Computed values

| Crystal | Space group | System | Theory | Result |
|---|---|---|---|---|
| C3InTi4 | #194 | spin-orbit: if heavy | phonons alone in r²SCAN, at 300 K | phonon-limited resistivity at 300 K 18.97 μΩ cm; mean free path of electrons at 300 K in r2SCAN, with any correction for spin-orbit coupling 12.5 nm |
| SrCa2MgTe4 | R-3m | - | r2SCAN | energy of formation -1.70 eV/atom |
| Zr2MoN2 | P4/nmm | - | PBEsol | resistivity at 300 K of a square wire 8 nm wide 22.4 μΩ cm |
| GaIn2S3Si | #164 | - | r2SCAN | theoretical Kane energy of the transition across the least direct gap 2.36 eV |
| LaPt2Sr7 | #65 | - | r²SCAN, from the optical spectrum | plasma energy of the free electrons 2.43 eV |
| CrNiO4 | #63 | double counting: following, bands: r2scan, kelvin: 600, wavelength: 633 | r²SCAN+DMFT at 600 K with no U on the anions | gap of the paramagnet in DMFT's optics 2.0 eV; absorption coefficient at 633 nm by DMFT 0.0 per μm |
| RuSbTa | #216 | - | r2SCAN | theoretical least direct gap 2.15 eV |
| Mg16Cr3S19 | R3 | - | HSE06 | theoretical least direct gap 1.80 eV |